Calculated properties

2% tensile-strained CN/Ge₁Si₁Ge₁/CN with a 2D electron concentration of 20×10¹² cm⁻²; our DFT code (LDA, charged gate); Stark shift of the gap -22 meV
H|Ge3|H at +2.8% strain with 4×10¹² holes per cm²; VASP (PBE, rigid bands); Stark shift of the gap -16 meV; gate voltage -0.297 V
Cl|Si6|H at +1.5% strain with 24×10¹² holes per cm²; DFT-r2SCAN; Stark shift of the gap -54 meV; gate voltage -3.11 V; capacitance-equivalent thickness 1.53 nm
H|Si1Ge2|Br at +1% strain with 12.5×10¹² holes per cm²; VASP (PBE, rigid bands); Stark shift of the gap -90 meV
Br–Si₃–CH₃ slab at +1% strain with electron doping of 1.9×10¹³ cm⁻²; DFT-r2SCAN; Stark shift of the gap 24 meV; capacitance-equivalent thickness 1.45 nm
H/Si₅/H slab under 1% compressive strain at an electron density of 1.5×10¹³ cm⁻²; DFT-r2SCAN; Stark shift of the gap -57 meV
Cl|Si2|Br at +2% strain with 25×10¹² electrons per cm²; Quantum ESPRESSO (PBE, charged gate); Stark shift of the gap -19 meV; gate voltage 1.59 V; capacitance-equivalent thickness 1.48 nm
H|Ge1Si1|H at +3% strain with 14.5×10¹² holes per cm²; VASP (PBE, rigid bands); Stark shift of the gap 23 meV; gate voltage -1.32 V; capacitance-equivalent thickness 1.70 nm
H|Si4|Br at +1.5% strain with 17×10¹² electrons per cm²; our DFT code (LDA, rigid bands); Stark shift of the gap -88 meV; gate voltage 1.75 V; capacitance-equivalent thickness 1.76 nm
CN|Si1Ge2Si1|F at +0.5% strain with 4×10¹² electrons per cm²; VASP (PBE, rigid bands); Stark shift of the gap 7 meV; gate voltage -2.74 V; capacitance-equivalent thickness 2.23 nm
CN|Ge4Si1|F at −3% strain with 18×10¹² electrons per cm²; Quantum ESPRESSO (PBE, charged gate); Stark shift of the gap 58 meV; gate voltage -1.98 V; capacitance-equivalent thickness 1.77 nm
Cl|Si3Ge3|CN at +1% strain with 6×10¹² electrons per cm²; VASP (PBE, rigid bands); Stark shift of the gap -188 meV
Br|Ge2Si3|H at +1% strain with 25×10¹² electrons per cm²; Quantum ESPRESSO (PBE, charged gate); Stark shift of the gap 165 meV; capacitance-equivalent thickness 1.52 nm
CH3|Si1Ge2Si1|CH3 at +1% strain with 19×10¹² electrons per cm²; VASP (PBE, rigid bands); Stark shift of the gap -43 meV; gate voltage 3.37 V; capacitance-equivalent thickness 1.76 nm
CN|Ge1Si1|H at +2% strain with 20×10¹² electrons per cm²; our DFT code (LDA, charged gate); Stark shift of the gap 27 meV
Cl|Si3|H at −1% strain with 15×10¹² holes per cm²; VASP (PBE, rigid bands); Stark shift of the gap 20 meV
Br–Si₂–CN (ε = +2%, n_s = 2.5×10¹³ cm⁻²); VASP (PBE, rigid bands); Stark shift of the gap 16 meV; gate voltage 1.85 V; capacitance-equivalent thickness 1.41 nm
CN|Si1Ge1Si1|F at −1.2% strain with 20×10¹² holes per cm²; DFT-r2SCAN; Stark shift of the gap -24 meV; gate voltage -5.81 V; capacitance-equivalent thickness 1.80 nm
CN|Si4|CH3 at −2.5% strain with 19×10¹² electrons per cm²; DFT-r2SCAN; Stark shift of the gap -38 meV; gate voltage -1.91 V; capacitance-equivalent thickness 1.75 nm
Br|Ge2|Cl at −0.7% strain with 8.5×10¹² electrons per cm²; our DFT code (LDA, rigid bands); Stark shift of the gap -7 meV; gate voltage 0.109 V; capacitance-equivalent thickness 1.84 nm
H|Si5|H at +1.5% strain with 12×10¹² holes per cm²; our DFT code (LDA, rigid bands); Stark shift of the gap -47 meV; gate voltage -1.40 V; capacitance-equivalent thickness 1.84 nm
F|Si3|H with 6×10¹² electrons per cm²; DFT-r2SCAN; Stark shift of the gap 26 meV; gate voltage -0.468 V; capacitance-equivalent thickness 1.90 nm
CH3|Ge1Si1|H at +0.9% strain with 16.5×10¹² holes per cm²; VASP (PBE, rigid bands); Stark shift of the gap 36 meV
3% tensile-strained Br/Si₃/H film with a sheet hole concentration of 17×10¹² cm⁻²; Quantum ESPRESSO (PBE, charged gate); Stark shift of the gap 38 meV; capacitance-equivalent thickness 1.38 nm